formula & space group & method & remark & result \\
\hline
Ca₅EuMn₂N₆ & #6 & r2SCAN meta-GGA & - & magnetic moment 0.79 μB/atom \\
W₁₀Sb₃Se₁₇ & #6 & r2SCAN+rVV10 & the magnetic order is undecided & maximum local magnetic moment 0.17 μ_B; magnetisation μ0M 0.01 T; unsigned degree of spin polarisation at EF 27 %; magnetic energy difference ΔE = E_other − EFM (lowest-energy other order) 0.0 meV per magnetic atom \\
LiMgInTeO₆ & #146 & r2SCAN meta-GGA & - & theoretical direct band gap 2.96 eV \\
Al2SeS & R3m & HSE06 hybrid DFT & - & mean atomic volume 26.4 Å^3/atom \\